First-principles data

| formula | symmetry | case | method | surface energy [J/m²] |
|---|---|---|---|---|
| Mg-Rh compound MgRh3 | #44 | (121) facet | DFT-PBEsol | 2.1 |